Computed values

| Crystal | Space group | Theory | Remark | Maximum zone-center phonon frequency (no LO-TO splitting) [1/cm] |
|---|---|---|---|---|
| Ti3Te | Pm-3n | PBEsol | without LO-TO splitting | 274 |
| tetragonal BiLi<sub>3</sub>S<sub>4</sub> | I4/mmm, tetragonal | PET-MAD-S 1.6 (machine-learned potential) | without LO-TO splitting | 271 |